Simulation summary

r²SCAN+rVV10 run on RuRhCoNi2 (Cm) (remark: doubtful: it includes the strain energy of another functional's geometry) finished: RuRhCo₃–RuRhNi₃ mixing energy (Cm endmembers as reference) = 6.272 meV per atom
r2SCAN meta-GGA run on PdAu₈(110) slab (I4/mmm), 18.2 Å film finished: electron work function = 5.2 eV
r2SCAN meta-GGA run on AuAgIn₄(101) slab (P4/mmm), 15.1 Å film finished: D(E) averaged from about 0.2 eV below to about 0.2 eV above EF = 0.412 states/eV per atom
DFT (PBEsol) run on Au₈AgZn₆(0001) slab (R3̄), 10.6 Å film finished: electron work function = 4.7 eV
DFT-LDA run on hexagonal Ga2S3 (P61), Se substituting for Ga (site 1 of 2), 1 in 12 (remark: doubtful: the moment doesn't fit the electron count, so bands are partly filled on this k-mesh) finished: cell spin magnetic moment = 0.875 μB, maximum local spin moment = 0.156 μB
PET-OMat-S (machine-learned potential) run on V₂PtSi₂ (P4/mbm), Cr replacing vanadium, 1 in 12 finished: substitution energy = 0.7 eV
HSEsol run on TiNb2 (I4/mmm), (101) surface, 12.4 Å film (remark: doubtful: it includes the strain energy of another functional's geometry) finished: surface formation energy = 2.1 J/m2
WC run on Nb2Mo (I4/mmm), (001) surface, 9.7 Å film finished: D(E) averaged from about 0.2 eV below to about 0.2 eV above EF = 1.207 states/eV per atom
r²SCAN+D3(BJ)-ATM run on Sr3Al2Hf3O12 (R3), neutral O vacancy (site 1 of 4), 40-atom cell, from the pure elements (remark: doubtful: it includes the strain energy of another functional's geometry) finished: energy of formation = 6.9 eV
DFT-LDA run on CdZn₂S₂Se(112̄0) slab (R3m), 3.9 Å film finished: VBM depth below vacuum = 6.3 eV
r²SCAN+SOC run on Sc10Sb3Te3 (P-62m), In substituting for Sc (next to 3 Sb, 2 Sc and 3 Te), 1 in 20 (remark: doubtful: it includes the strain energy of another functional's geometry) finished: substitution energy = 1.6 eV
BEEF-vdW run on In₇GaAs₇Sb (Cm), neutral Ga self-interstitial, 32-atom cell, from the pure elements (remark: doubtful: it includes the strain energy of another functional's geometry) finished: energy of formation = 2.1 eV
AM05 run on NiTa₂S₆, neutral S vacancy (next to 1 Ni and 2 Ta) in a sheet, 27-atom cell finished: D(E) averaged from about 0.4 eV below to about 0.4 eV above EF = 0.274 states/eV per atom
DFT-LDA run on Ba₂ScPd₄Sb₃ (P4̄m2) (remark: doubtful: it includes the strain energy of another functional's geometry) finished: ΔHf = -0.9 eV per atom
r2SCAN meta-GGA run on PdIn₄(101) slab (P4/nbm), 4.3 Å film (remark: doubtful: it includes the strain energy of another functional's geometry) finished: surface formation energy = 0.6 J/m2
r²SCAN+D3(BJ)-ATM run on Li₂CaGe(110) slab (Fm3̄m), 9.3 Å film finished: electron work function = 3.0 eV
r2SCAN meta-GGA run on Ba2AuCu3As4 (P-4m2), neutral As vacancy (site 2 of 3), 40-atom cell finished: average outward relaxation of the first-neighbor shell around the defect = 0.170 Å, largest displacement of a host atom = 0.170 Å
rVV10 run on ZrSn4S2Se8 (Cm), sheet, 2 layers finished: energy of cleavage = 0.4 J/m2
PET-MAD-S 1.6 (machine-learned potential) run on Zr₃Ru₂Si₄ (C2/m) finished: Hill shear modulus = 74.64 GPa, E_VRH = 193.2 GPa, Poisson's ratio from the Hill-averaged bulk and shear moduli = 0.294, longitudinal wave velocity of the polycrystalline aggregate = 6.209 km/s, transverse elastic wave velocity in the polycrystal = 3.355 km/s, θD from the mean sound velocity = 439.1 K
PBEsol+DMFT run on Fe₄PtPd₂Ni₃ (P4mm) finished: maximum dynamically screened moment of a d shell in the paramagnetic state = 2.680 μB, largest instantaneous d-shell moment m_inst = 2.869 μB
DFT-LDA run on InSb₃Se₆(010) slab (P2₁/m), 6.1 Å film finished: CBM depth below vacuum = 4.6 eV
SG4 run on Y₂Rh₂Zn(010) slab (C2/c), 8.0 Å film finished: D(E) averaged from about 0.2 eV below to about 0.2 eV above EF = 0.595 states/eV per atom
AM05 run on RuCoCuAl (F4̄3m) finished: D(E) averaged from about 0.4 eV below to about 0.4 eV above EF = 1.146 states/eV per atom, electron spin polarization in an energy window around EF = -33.87 %, maximum local spin moment = 0.993 μB
HISS run on SrPd4Si4 (I4/m), (101) surface, 8.0 Å film finished: D(E) averaged from about 0.2 eV below to about 0.2 eV above EF = 0.243 states/eV per atom